DFT results

The reaction [C4H9S]* + MoO2Cl2 → Cl* + [C4H9S]MoO2Cl at a full inhibitor layer of butanethiol (bound by BuSH + F* → C4H9S* + HF; 4.2 per nm²) on a-HfO₂ surface covered with fluorine at 6.7 atoms/nm² (supercell area of 1.19 nm²) was studied in optB88-vdW//r2SCAN+rVV10 (remark: not checked against measurements; an unconfirmed saddle; one patch of a glass that a learned potential made; the slab has a lower form), where its E_TS − E(separated reactants) equals -0.65 eV and its activation barrier relative to the adsorbed state equals 0.34 eV.

The reaction Cl* + RuO4 → RuO4Cl* (bound by one of its O in the place of that Cl) on α-cristobalite SiO2(101) with 4.9 Cl per nm² (1.63 nm² cell) was studied in r2SCAN+rVV10, where its bond distance of the new Ru-Cl bond in the final state equals 2.35 angstrom and its bond distance of the new O-Si bond in the final state equals 1.62 angstrom.

Within transition-state theory on optB88-vdW//r2SCAN+rVV10, the reaction [C7H6O]* + Ru(tmm)(CO)3 → [C7H6O]Ru(tmm)(CO)2* + CO (Ru(tmm)(CO)3 = tricarbonyl(trimethylenemethane)ruthenium) at a full inhibitor layer of benzaldehyde (bound by benzaldehyde → benzaldehyde*; 2.2 per nm²), less one molecule per cell, on clean (100) surface of TiN (1.78 nm² supercell, gas pressure 10 Pa) (remark: not checked against measurements; from a constrained structure, not a true saddle; with estimated vibrations) is found to have an Arrhenius activation energy of the reaction from the adsorbed state at 250 °C of 1.50 eV, a log10 of the rate constant from the adsorbed state in s⁻¹ at 250 °C of -1.3 and a log10 of the fraction of impinging molecules that react at 250 °C of -10.4.

HfCl4 adsorbed on a full inhibitor layer of (dimethylamino)trimethylsilane (bound by SiMe3(NMe2) → SiC3H9* + C2H6N*; 1.1 per nm²), less one molecule per cell, on Ru(0001), with a quarter layer of O in hcp hollows (2×2) (1.76 nm² cell) was studied in r2SCAN+rVV10 (remark: not checked against measurements), where its adsorption energy for molecular (undissociated) adsorption, negative if favourable equals -3.02 eV.

Within RPBE//r2SCAN+rVV10, the reaction Ru(acac)3 → Ru(acac)2* + acac* (Ru(acac)3 = tris(acetylacetonato)ruthenium) on bare W(110) (1.48 nm² cell) (remark: not checked against measurements; a structure isn't fully relaxed) is found to have a ΔE, separated reactants → adsorbed products of -2.41 eV.

The reaction Ru(tmm)(CO)3 → Ru(tmm)(CO)2* + CO* (Ru(tmm)(CO)3 = tricarbonyl(trimethylenemethane)ruthenium) at a full inhibitor layer of butanoic acid (bound by nPrCOOH → C4H7O2* + ½ H2; 6.1 per nm²) on bare Cu(111) slab (1.48 nm² supercell, gas pressure 10 Pa) was studied in transition-state theory on rev-vdW-DF2//r2SCAN+rVV10 (remark: not checked against measurements; a higher saddle may lie on the way; a product has no bond to the surface, and might desorb; a surface atom is drawn up, over an unknown barrier; an unconfirmed saddle; the inhibitors move aside, over an unknown barrier; the product can fall back, so it assumes a further step that takes 1 s; with estimated vibrations), where its common logarithm of the net per-site reaction rate in s⁻¹ at 150 °C, competition from other reactions ignored equals -41.1, its common logarithm of the net per-site reaction rate in s⁻¹ at 250 °C, competition from other reactions ignored equals -35.8 and its common logarithm of the net per-site reaction rate in s⁻¹ at 350 °C, competition from other reactions ignored equals -32.1.